First-principles data

Q: What does r2SCAN shifted to the HSE06 gap give for Ba2LaTaO6 (R-3)?
A: The refractive index for 589 nm light polarised normal to the c axis is 2.06 and the refractive index n in the crystallographic c direction at λ = 589 nm is 2.04.

Task: estimate the r²SCAN result for chromium monoboride (CrB) (Pnma).
Answer: calculated band gap 0.0 eV
When CrB (orthorhombic, Bf type, Cmcm) is measured, the band gap is 0 eV (metallic, no gap).

Task: estimate the r²SCAN result for NiRu2Pt2 (I4/mmm).
Answer: magnetisation μ_0M 0.23 T and Fermi-level spin polarization -29 %

Q: What does r²SCAN give for Rb5TcO4F2 (Amm2)?
A: The net spin moment is 0.0 μB per atom.

Q: What does r²SCAN give for Ca2Pd2Pt6P (Amm2)?
A: The bare Drude plasma energy is 3.53 eV, the minimum unscreened ħω_p over polarizations is 2.27 eV, the −Re(ε)/Im(ε) at a wavelength of 633 nm is 0.37, the percentage of solar radiation absorbed by an opaque slab is 37 %, the fraction of daylight transmitted by a 10-nm-thick film is 23 % and the hyperbolic bandwidth is 0.00 eV.

Task: estimate the r2SCAN+U result for BaScPuO6 (P-31c).
Answer: magnitude of the Sc quadrupole coupling constant 7.93 MHz, highest ν_NQR(Sc) 1.70 MHz, V_zz at the O nucleus 4.80 ×10²¹ V/m², asymmetry parameter of the electric field gradient at O 0.02, magnitude of the O quadrupole coupling constant 2.97 MHz and highest ν_NQR(O) 0.891 MHz

Task: estimate the r²SCAN result for Sr3PdSn3Ge2 (P-62m).
Answer: modulus of rigidity 19.9 GPa, modulus of elasticity 53.2 GPa, Poisson's ratio ν 0.33, mass density 6.14 g/cc, bulk modulus (K) 53.0 GPa and elastic anisotropy index Aᵁ 3.2

Task: estimate the r²SCAN result for Pt6Cu5In (P2/m).
Answer: 5p orbital population per In atom (occupied states) 2.3 and occupied In 5p band center relative to the Fermi level -4.54 eV

Q: What does r²SCAN give for Sr2Au3InGe4 (P-4m2)?
A: The cell volume per atom is 22 A^3/atom.

Task: estimate the HSE result for Sr2(C2HO4)2(C2O4)·2H2O (P21/c).
Answer: calculated band gap 4.6 eV

Q: What does r2SCAN+rVV10 give for scandium(III) selenide (Sc2Se3) (R-3m)?
A: The calculated minimum vertical gap between the valence and conduction bands is 2.11 eV.
In experiments on Sc2Se3 (Fddd), the band gap is 2.13 eV.

Task: estimate the HSE result for C18H22I2N2O7 (C2).
Answer: calculated minimum vertical gap between the valence and conduction bands 4.75 eV, calculated band gap including spin-orbit coupling 4.65 eV and calculated smallest direct gap including spin–orbit coupling (SOC) 4.72 eV

Q: What does r2SCAN+rVV10 give for antiperovskite La3InO (Pm-3m)?
A: The intensity reflection coefficient at 450 nm is 61 %, the intensity reflection coefficient at 550 nm is 56 %, the intensity reflection coefficient at 633 nm is 63 % and the intensity reflection coefficient at 650 nm is 64 %.

Task: estimate the r²SCAN result for La2Rh2Au3 (C2/m).
Answer: bare Drude plasma energy 3.12 eV, minimum unscreened ħω_p over polarizations 2.66 eV, energy of the lowest-lying plasmon 11.05 eV, percentage of solar radiation absorbed by an opaque slab 46 %, fraction of daylight transmitted by a 10-nm-thick film 22 % and hyperbolic bandwidth 0.00 eV

Task: estimate the r²SCAN result for FeAl6Si2 (P-62m).
Answer: ⟨q_Bader⟩(Fe) -4.13 e, ⟨q_Bader⟩(Al) 1.54 e and ⟨q_Bader⟩(Si) -2.54 e

Q: What does r²SCAN give for BaIrSnGe (P4/nmm)?
A: The hyperbolic bandwidth is 0.12 eV and the avg. Im ε_inter for λ from 800 to 2500 nm is 15.

Task: estimate the r²SCAN result for MnCoAs2 (P-3m1).
Answer: Drude plasma energy ħΩ_p 4.85 eV, root-mean-square Fermi velocity 6.67 ×10⁵ m/s, product of resistivity and mean free path 14.6 ×10⁻¹⁶ Ω m², lowest Drude plasma frequency 4.29 eV, Drude plasma energy (maximum over directions) 5.11 eV and electrical resistivity times electron mean free path (ρ·λ) for transport along the best axis 13.2 ×10⁻¹⁶ Ω m²

Task: estimate the r²SCAN result for Ti2SbS (R3m).
Answer: Ti 3d contribution to N(E_F) in states per eV per Ti atom 1.11, Sb 5s contribution to N(E_F) in states per eV per Sb atom 0.021, Sb 5p contribution to N(E_F) in states per eV per Sb atom 0.14 and S 3p contribution to N(E_F) in states per eV per S atom 0.058

Task: estimate the HSE result for KNaO (P4/nmm).
Answer: calculated minimum vertical gap between the valence and conduction bands 3.94 eV and calculated band gap including spin-orbit coupling 3.83 eV

Q: What does r2SCAN+U give for K2UI2Cl4 (C2/m)?
A: The ⟨q_Bader⟩(K) is 0.88 e, the ⟨q_Bader⟩(U) is 2.31 e, the ⟨q_Bader⟩(I) is -0.64 e and the ⟨q_Bader⟩(Cl) is -0.70 e.

Q: What does r2SCAN+rVV10 give for Ba2CeGaS5 (Cmc21)?
A: The nearest-neighbour bond length d(Ga–S) is 2.22 Å, the nearest-neighbour bond length d(Ce–S) is 2.72 Å and the nearest-neighbour bond length d(Ba–S) is 3.12 Å.

Q: What does r2SCAN+rVV10 give for Rb3InS3 (C2/m)?
A: The C46 is 2.8 GPa.

Task: estimate the r²SCAN result for MgPt4Cu3 (Pmma).
Answer: density of electronic states at ε_F 0.41 per eV per atom

Q: What does r2SCAN+U+rVV10 give for Fr2NiBr5 (I4mm)?
A: The cell volume per atom is 38 A^3/atom.

Q: What does r2SCAN+U give for Ag2MnPdCl6 (R3)?
A: The conduction-band effective mass parallel to the ab plane is 2.1 mₑ and the c-axis electron effective mass is 1.4 mₑ.

Q: What does HSE give for PrSeF (P4/nmm) (remark: 4f levels left out)?
A: The calculated minimum vertical gap between the valence and conduction bands is 1.76 eV.

Q: What does r²SCAN give for Zr4Pd2N (Fd-3m)?
A: The modulus of rigidity is 61.1 GPa, the modulus of elasticity is 163 GPa, the Poisson's ratio ν is 0.33, the mass density is 8.08 g/cc, the bulk modulus (K) is 164 GPa and the elastic anisotropy index Aᵁ is 0.07.

Task: estimate the r²SCAN result for ScRhAu2 (P4/mmm).
Answer: imaginary part of the interband dielectric function at 3 eV 21 and imaginary part of the interband dielectric function at 5 eV 5.8

Task: estimate the r²SCAN result for NbPtCu4 (F-43m).
Answer: ⟨q_Bader⟩(Nb) 1.43 e, ⟨q_Bader⟩(Pt) -0.97 e and ⟨q_Bader⟩(Cu) -0.12 e

Q: What does r2SCAN+rVV10 give for Tl3AsCl6 (P21/c)?
A: The cell volume per atom is 29 A^3/atom.

Task: estimate the r2SCAN+rVV10 result for Rb2TeS4 (C2/m).
Answer: c-axis hole effective mass 0.61 mₑ, effective mass of holes in the b direction 1.0 mₑ and m_h* (⊥ bc plane) 6.8 mₑ

Q: What does HSE give for Ra2ScTaO6 (Fm-3m)?
A: The calculated minimum vertical gap between the valence and conduction bands is 4.70 eV, the calculated band gap including spin-orbit coupling is 4.55 eV and the calculated smallest direct gap including spin–orbit coupling (SOC) is 4.55 eV.